First-principles data

We ran r2SCAN and HSE06 on Cu4ZnFeGe2S8 (space group Amm2, orthorhombic) (remark: signs depend on the cell's orientation) and found that its piezoelectric charge constant (d15) is 0.5 pC/N, its piezoelectric charge constant (d24) is -0.5 pC/N, its piezoelectric charge constant (d31) is 0.5 pC/N, its piezoelectric charge constant (d32) is -0.4 pC/N and its piezoelectric charge constant (d33) is 0.0 pC/N.